Computed values

According to r²SCAN on HSE06 geometries, a silicon vacancy in α-quartz SiO₂ (charge -3, spin 1/2, about C1 symmetry, nucleus: O with 2 Si at 1.58 to 1.82 Å, part of the defect, 2.97 Å from the atom with the most spin) (remark: HSE06, which gave the structure, may spread the hole too far) has a C_Q(¹⁷O) of -5.71 MHz and an atomic spin population (Voronoi partitioning) of -0.001 electrons. At the r²SCAN on HSE06 geometries level, substitutional manganese on the hafnium site in m-HfO₂ (charge -2, spin 5/2, about C1 symmetry, nucleus: O with 2 Hf at 1.98 to 1.99 Å and 1 Mn at 2.24 Å, 2.24 Å from the atom with the most spin) (remark: the sign means little, as η is near 1) shows a C_Q(¹⁷O) of 0.61 MHz. According to r²SCAN on HSE06 geometries, a defect pair of an aluminum vacancy and substitutional magnesium on the aluminum site in alpha-Al₂O₃ (R3̄c) (charge -1, spin 1/2, about C1 symmetry, nucleus: O with 4 Al at 1.85 to 2.08 Å, 2.28 Å from the atom with the most spin) (remark: the ground state is unsure) has a C_Q(¹⁷O) of 3.37 MHz and an atomic spin population (Voronoi partitioning) of 0.146 electrons.